Computed values

According to PBEsol on r²SCAN+rVV10 geometries, an m-ZrO₂ (111) slab in vacuum (P21/c, 6 cation layers) (clean film with 2 Y on the Zr sublattice and 1 O vacancy per cell (A = 49 Å²), Y in the second-outermost cation layer) (remark: the same calculation in r2SCAN+rVV10 missed its lab check) has an E_seg (vs. film center, negative = favorable) of -0.531 eV per Y. According to LDA on r²SCAN+rVV10 geometries, an unsupported 6-cation-layer (100) slab cleaved from ferroelectric o-HfO₂ (Pca21) (Ps ∥ c, clean 1×2 surface supercell, 1 Y_Hf and 1 H_i per 51 Å² cell, placed in cation layer 2) (remark: the same calculation in r2SCAN+rVV10 missed its lab check; includes a move of the H to the surface; the doped film is only metastable with the dopants in the middle) has an E_seg (vs. film center, negative = favorable) of -1.009 eV per Y.